Computed values

According to r2SCAN+rVV10, RbK₂UTe₄ (#10) has an EFG Vzz (Rb) of -3.14 ×10²¹ V/m², an asymmetry parameter of the electric field gradient at Rb of 0.59, an absolute value of the nuclear quadrupole coupling constant of rubidium of 10.1 MHz and a highest NQR transition frequency for Rb of 5.35 MHz.
According to r2SCAN+rVV10, Bi₂CuMnSe₅ (#36) has an EFG Vzz (Cu) of 0.86 ×10²¹ V/m², an asymmetry parameter of the electric field gradient at Cu of 0.73, an absolute value of the nuclear quadrupole coupling constant of copper of 4.58 MHz, a highest NQR transition frequency for Cu of 2.49 MHz, an EFG Vzz (Mn) of 0.94 ×10²¹ V/m² and an asymmetry parameter of the electric field gradient at Mn of 0.11.
At the r2SCAN+U level, K₂Ni(SeO₄)₂·6H₂O (#14) shows an EFG Vzz (K) of 0.73 ×10²¹ V/m², an asymmetry parameter of the electric field gradient at K of 0.81, an absolute value of the nuclear quadrupole coupling constant of potassium of 1.07 MHz, a highest NQR transition frequency for K of 0.591 MHz, an EFG Vzz (Ni) of -3.53 ×10²¹ V/m² and an asymmetry parameter of the electric field gradient at Ni of 0.04.
According to r2SCAN, Ca₂LaIrO₆ (#14) has an EFG Vzz (Ca) of -3.41 ×10²¹ V/m², an asymmetry parameter of the electric field gradient at Ca of 0.72, an absolute value of the nuclear quadrupole coupling constant of calcium of 3.37 MHz, a highest NQR transition frequency for Ca of 0.682 MHz, an EFG Vzz (La) of -16.0 ×10²¹ V/m² and an asymmetry parameter of the electric field gradient at La of 0.53.